Computed values

| crystal | space group | functional | calculated electronic band gap [eV] |
|---|---|---|---|
| UO2(SO4) | P21/c | HSE06 | 4.09 |